Formula; Functional; Remark; Activation barrier with respect to the separately adsorbed reactants [eV]
CH3C(CH2)N* + O* → CH3C(CH)N* + OH* step on the (321) surface of Mo; RPBE//rev-vdW-DF2; -; 1.00
RuO(OH)* + H* → RuO* + H2O* step on the (10-15) surface of Ru; rev-vdW-DF2; this method missed its lab check; 1.49